crystal  space group  case  theory  remark  result
GeIn₄Sb₂Te  I-42m, no. 121  -  DFT (r2SCAN)  -  lattice parameter along the a axis 6.478 Å; c 12.96 Å; crystallographic density Dx 5.511 g/cm³; mean nearest-neighbour (NN) spacing 2.718 Å
Mg₄PbSe₃Te₂  Cm, no. 8  -  DFT (r2SCAN)  -  ΔHf -1.09 eV/atom
Pb₃SSnTe₃  Pmm2, no. 25  -  DFT (PBEsol)  without LO-TO splitting  highest phonon wavenumber at q = 0 (without LO–TO splitting) 198 cm-1
rubidium lanthanum scandium sulfide Rb₂LaScS₄  P2/m, no. 10  -  RPA@r²SCAN  -  ΔHf -2.09 eV/atom
AsBr₂ClSr₃  P4/mmm, no. 123  -  HSEsol  -  bulk modulus K 34 GPa
zinc molybdenum oxide Zn₃MoO₆  R3, no. 146  -  hybrid DFT (HSE06)  -  conduction-band effective mass 0.97 m₀
GeHf₂Nb₂Si  P4mm, no. 99  -  DFT-LDA  -  ΔHf -0.39 eV/atom
Hf₂N₂Se  P6₃/mmc, no. 194  using the Hf₂N₂S cell parameters  r²SCAN+rVV10  -  calculated direct band gap 2.167 eV
hexagonal Sb2Te  P-3m1  +3% biaxial strain in the (0001) plane  r²SCAN+rVV10  -  N(E) within ~0.2 eV of EF 0.061 states/eV per atom; total energy per atom referenced to zero strain 13.24 meV atom⁻¹; mean in-plane normal stress in the tension-positive convention 2.226 GPa
TiZrSSe3  P1  -  r²SCAN+D3(BJ)  -  highest phonon frequency at q = 0 for the cell used in the calculation 323.9 cm-1
manganese beryllium zinc oxide MnBeZn₂O₄  I-42m, no. 121  -1.6% axial strain in the [110] direction  DFT (PBEsol)  -  maximum spin magnetic moment on a single atom 4.009 Bohr magnetons; total energy per atom referenced to zero strain 1.174 meV atom⁻¹; uniaxial stress (+ tensile, − compressive) -2.213 GPa
half-Heusler PdSnTi  -  -  DFT (r2SCAN)  -  calculated bandgap energy 0.56 eV
barium zirconium tin oxide Ba₂ZrSnO₆  Fm-3m, no. 225  under an applied pressure of 2 GPa  DFT (r2SCAN)  -  lowest optical phonon frequency at Γ (imaginary shown as negative) 75.44 cm-1; isotropic average of the lattice thermal conductivity tensor at 300 K 8.982 W/mK; average lattice thermal conductivity of the isotopically pure crystal at 300 K 9.109 W/mK
Bi₃Br₄S₄Sb  P1, no. 1  -1.2% (100) biaxial strain  DFT-LDA  -  total energy per atom referenced to zero strain 1.524 meV atom⁻¹; mean in-plane normal stress in the tension-positive convention -0.794 GPa
potassium cadmium antimonide KCd₄Sb₃  P4/mmm, no. 123  -  PBEsol+D3(BJ)  -  ΔHf -0.09 eV/atom
strontium magnesium phosphide SrMg₅P₄  P-3m1, no. 164  -  DFT (PBEsol)  -  static εr 17.8
sodium scandium chloride Na₂ScCl₅  P4/mmm, no. 123  -  SCAN+rVV10  doubtful  conduction-band effective mass 2.91 m₀
Ta-Mo-Pt compound TaMoPt₄  Pmmm, no. 47  -  hybrid DFT (HSE06)  -  ΔHf -0.66 eV/atom
AuPd2Zn  I4/mmm  -  DFT (r2SCAN)  -  crystallographic density Dx 12.95 g/cm³; mean nearest-neighbour (NN) spacing 2.731 Å; lattice parameter along the a axis 4.128 Å; c 7.151 Å; average of the 12 shortest interatomic distances from the Pd site 2.794 Å
Ba₂Cl₂HgO₂  C2/m, no. 12  -  MACE-MPA-0+D3(BJ) (machine-learned potential)  -  V/N 25.0 Å³ per atom
orthorhombic lanthanum gallate  Pnma, no. 62  -  DFT (PBEsol)  -  lowest optical phonon frequency at Γ (imaginary shown as negative) 75.13 cm-1; mean electronic dielectric constant ε∞ 5.076; directionally averaged long-wavelength refractive index 2.253
MnAl (manganese aluminum)  P4/mmm, no. 123  under an applied pressure of 15 GPa  hybrid DFT (HSE06)  -  magnetic moment 1.67 μB/atom
mercury tantalum oxide HgTa₂O₆  Imm2, no. 44  -  r²SCAN+rVV10  -  harmonic average of the effective mass of holes over crystal directions 2.364 m₀
B₂NP  Pmn2₁, no. 31  -  rSCAN  -  V/N 8.6 Å³ per atom